First-principles data

hydroxylated α-cristobalite SiO₂(101) with 4.9 single silanols per nm², reaction O-Si(nPr)Cl2* + H2O → O-SiCl2(OH)* + C3H8 (co-reactant's ligand exchange; following O-H* + Si(nPr)Cl3 → O-Si(nPr)Cl2* + HCl; the grafted Si is bonded to one O of the surface), 1.63 nm² surface cell; rev-vdW-DF2//r2SCAN+rVV10 (remark: not checked against measurements); adsorption energy of the reactant before it reacts (negative values mean binding): -0.70 eV; reaction energy with both reactants and products at infinite separation: -0.87 eV; ΔE_rxn from the separated reactants to the separated products, at the most favourable site found: -1.08 eV; E(adsorbed products) − E(separated reactants), before desorption: -1.10 eV; energy needed to release the adsorbed product into the gas phase: 0.23 eV
Si(111) whose top-layer Si atoms each carry one H, etch step H2O2(g) → H2O (near the surface, with no covalent bond to it) + O (on its neighbour Si and the site's own Si), with the surface's Si-Si (the named bond) parted (the first reaction of H2O2 near the Si-Si back bond of (*Si)3SiH), 1.15 nm² surface cell; HSE06-D3(BJ)//r2SCAN+rVV10 with a CCSD(T) cluster correction (remark: not checked against measurements); ΔE_ads before reaction (negative if bound): -0.18 eV; reaction energy with the separated reactants as the zero of energy: -4.67 eV
β-Si3N4(0001) with 6.0 OH and 6.0 NH per nm², etch step (*N)2(*NH)Si(OH) + HCl(g) → (*N)(*NH)SiCl(OH) + *NH (HCl breaking the Si-N back bond (to *N)), 1.50 nm² cell; HSE06-D3(BJ)//r2SCAN+rVV10 with a CCSD(T) cluster correction (remark: not checked against measurements; the surface is metastable, as it has a lower form); ΔE_ads prior to reaction (< 0 when bound): -0.33 eV; product energy minus the sum of the isolated reactant energies: 0.56 eV
(2×1) phase of Cl-capped Si(001), reaction GeCl2(g) + Cl* → GeCl3* (insertion in a surface bond) at a surface Ge atom next to Si, 2.36 nm² supercell; r2SCAN+rVV10 (remark: not checked against measurements); ΔE_ads of the pre-reaction complex (negative when bound): -0.40 eV; E_rxn of the product vs. separated reactants: -0.76 eV